vdW-DF3-opt1 run on Sc2Rh4GaAl in P4/mmm finished: theoretical bandgap energy = 0.0 eV
DFT-HSE06 run on CdS (cadmium monosulfide) in R3m, at 1.5 GPa finished: theoretical bandgap energy = 2.2 eV [observed: CdS (P63mc) at ambient pressure: band gap = 2.4 eV (bulk)]
DFT-r2SCAN run on CoPSe (cobalt phosphoselenide) in P2_1/c, at 12 GPa finished: theoretical bandgap energy = 0.3 eV
vdW-DF-cx run on TiFe5 in F-43m (remark: doubtful) finished: theoretical bandgap energy = 0.0 eV
DFT-r2SCAN run on LaIn2BiTe4 in P2/m finished: theoretical bandgap energy = 0.0 eV
PBEsol+DMFT run on La4RuZn3 in Pmm2 finished: theoretical bandgap energy = 0.0 eV
HISS run on Ba3NiRu2Ir3As6 in F222, +2.4% biaxial strain in the (100) plane finished: theoretical bandgap energy = 0.0 eV
HSE06+D3(BJ) run on Hf2SnS4Te2 in P3m1, -2.4% biaxial strain in the (0001) plane, other dimensions held finished: theoretical bandgap energy = 0.0 eV
DFT-HSE06 run on Rh6PdCu in C2/m, C2/m order with 50% unlike pairs finished: theoretical bandgap energy = 0.0 eV
DFT-r2SCAN run on Ta6Mo in I4/mmm finished: theoretical bandgap energy = 0.0 eV
DFT-PBEsol run on Cd2MgSbBi in Cmc2_1 finished: theoretical bandgap energy = 0.0 eV
DFT-PBEsol run on InGaSe3 in P6_3/mmc finished: theoretical bandgap energy = 0.0 eV
rev-vdW-DF2 run on Sn3Ti2SSe9 in P3m1 finished: theoretical bandgap energy = 0.0 eV
DFT (LDA) run on Ag2ZnSnSTe3 in Cm, +2% biaxial strain in the (001) plane finished: theoretical bandgap energy = 0.0 eV
B3LYP run on rutile SnO2 in P42/mnm finished: theoretical bandgap energy = 3.2 eV [observed: band gap = 3.6 eV (rutile, direct, low temperature)]
HSE06+D3 run on Cl in Pbca, at 6 GPa finished: theoretical bandgap energy = 3.5 eV
PBEsol+D3(BJ) run on Ba3Sn5 in Cmcm, +3% biaxial strain in the (001) plane, other dimensions held finished: theoretical bandgap energy = 0.0 eV
DFT-PBEsol run on Hf3Ta3Si4 in Amm2, on the lattice of Ti3Ta3Si4 finished: theoretical bandgap energy = 0.0 eV
DFT-PBEsol run on Ca2LaYCu2Se6 in Pm finished: theoretical bandgap energy = 0.5 eV
DFT-HSE06 run on HfTaNb2Ni4Si8 in I4mm, spins alternating (110) planes finished: theoretical bandgap energy = 0.0 eV
rMS-RPBEl run on CaCo3CuB in P6/mmm, +1.5% biaxial strain in the (0001) plane finished: theoretical bandgap energy = 0.0 eV
DFT-HSE06 run on Ba2MoO5 in I4mm finished: theoretical bandgap energy = 4.7 eV
HSE06+D3 run on C18H12N4 in P-1, at 1 GPa finished: theoretical bandgap energy = 2.2 eV
DFT-HSE06 run on Ti4N3 in I4/mmm finished: theoretical bandgap energy = 0.0 eV